{"compound": "interstitial C at the coincidence interface of Si-terminated CoSi2(111) with two sheets of graphene", "system": "one solute atom per 1.10 nm², matched at 3:7 surface cells, rotated by 10.9°, graphene strained by 0.1% and 0.1%", "method": "r2SCAN+rVV10", "remark": "not checked against measurements; an idealized interface, with no sites tried inside the graphene; it's nearly two separate defects in one place", "segregation energy from its most stable form, which pushes one Co off its site into an interstice, in bulk CoSi2 (negative if bound) (most stable site) [eV]": -0.94}
{"compound": "C_i at the CoSi2(111)/Ru(0001) CSL interface (Si-terminated CoSi2)", "system": "solute coverage 1 atom per 0.86 nm², 7:13 coincidence cell, 5.2° rotation, Ru strained 2% and 2%", "method": "r2SCAN", "remark": "not checked against measurements; an idealized interface, with no sites tried inside the Ru; it's nearly two separate defects in one place; it has slipped into the other material's first layer", "segregation energy from its most stable form, which pushes one Co off its site into an interstice, in bulk CoSi2 (negative if bound) (most stable site) [eV]": -1.97}
{"compound": "interstitial C at the coincidence interface of Si-terminated CoSi2(111) with β-Si3N4(0001)", "system": "most stable interstitial site, one solute atom per 0.49 nm², matched at 4:1 surface cells, rotated by 0°, Si3N4 strained by -1.2% and -1.2%", "method": "r2SCAN", "remark": "not checked against measurements; an idealized interface, with no sites tried inside the Si3N4; it's nearly two separate defects in one place; depends on the coverage, as the cell is narrow", "segregation energy from its most stable form, which pushes one Co off its site into an interstice, in bulk CoSi2 (negative if bound) [eV]": -0.91}